Calculations on Zn on Al's site (charge -1; 0.2 Å into the amorphous InGaZn4O7 from the interface; nearest its centre are Zn at 0.0 Å, O at 1.9 Å and O at 1.9 Å) in a stack of bilayer of a-Al2O3 on top of a-InGaZn4O7 with PBEsol on HSE06 geometries (remark: atoms' shifts narrowly missed their lab check; one small model of the interface) yield a defect-induced initial-state Ga 2p CLS of a single atom at 3.4 Å from the centre of the defect of -0.20 eV, a defect-induced initial-state O 1s CLS of a single atom at 3.4 Å from the centre of the defect of -0.14 eV, a defect-induced initial-state Zn 2p CLS of a single atom at 3.4 Å from the centre of the defect of -0.25 eV and a defect-induced initial-state O 1s CLS of a single atom at 3.5 Å from the centre of the defect of -0.19 eV.
With PBEsol on HSE06 geometries, we obtain for a Ga vacancy (charge +3; 4.2 Å into the GaN from the interface at the N face (000-1) of GaN; nearest its centre are N at 0.7 Å, N at 1.6 Å and N at 1.7 Å) in a stack of Al2O3/GaN(0001) interface (remark: atoms' shifts narrowly missed their lab check; one small model of the interface; the glass has partly ordered; atoms move off their sites) an initial-state Ga 2p core-electron binding energy shift (ΔCEBE) induced by the defect on one atom lying 3.4 Å from its centre, the lower in value of 2 classes at that radius of 1.14 eV, a mean initial-state Ga 2p core-electron binding energy shift (ΔCEBE) induced by the defect on 2 atoms lying 3.4 Å from its centre, the higher in value of 2 classes at that radius of 1.52 eV and a defect-induced initial-state Ga 2p CLS of a single atom at 3.5 Å from the centre of the defect of 1.67 eV.
Calculations on an N vacancy (charge +1; 1.0 Å into the Al0.25Ga0.75N from the interface at the Ga face (0001) of GaN; nearest its centre are Ga at 2.0 Å, Ga at 2.0 Å and Ga at 2.0 Å) in a stack of pseudomorphic Al0.25Ga0.75N on GaN(0001) with PBEsol on HSE06 geometries (remark: atoms' shifts narrowly missed their lab check; one small model of the interface; the alloy is an ordered stand-in) yield a defect-induced ΔEB(Ga 2p) (initial state, averaged over 4 atoms 2.0 Å from the defect center) of 0.94 eV, a defect-induced ΔEB(N 1s) (initial state, averaged over 5 atoms 3.1 Å from the defect center) of 0.48 eV, a defect-induced ΔEB(N 1s) (initial state, averaged over 7 atoms 3.2 Å from the defect center) of 0.46 eV and a defect-induced initial-state Al 2p CLS of a single atom at 3.2 Å from the centre of the defect of 0.33 eV.
With PBEsol on HSE06 geometries, we obtain for an As dangling bond (backed by one As, one Ga and one In) with O in place of the As (charge -2; 1.6 Å into the In0.5Ga0.5As from the interface; nearest its centre are O at 0.0 Å, Ga at 1.8 Å and In at 2.0 Å) in a stack of As-terminated In0.5Ga0.5As(001)/Al2O3 heterostructure (remark: atoms' shifts narrowly missed their lab check; one small model of the interface; the alloy is an ordered stand-in; includes a wider rearrangement of the stack) a defect-induced initial-state Ga 2p CLS of a single atom at 1.8 Å from the centre of the defect of -0.98 eV, a defect-induced initial-state In 3d CLS of a single atom at 2.0 Å from the centre of the defect of -0.63 eV, an initial-state As 3d core-electron binding energy shift (ΔCEBE) induced by the defect on one atom lying 3.5 Å from its centre, the lower in value of 2 classes at that radius of -0.51 eV, a defect-induced ΔEB(As 3d) (initial state, one atom 3.5 Å from the defect center, higher of 2 distinct values there) of -0.33 eV, a defect-induced initial-state O 1s CLS of a single atom at 3.6 Å from the centre of the defect of -0.45 eV and a defect-induced initial-state As 3d CLS of a single atom at 3.7 Å from the centre of the defect of -0.43 eV.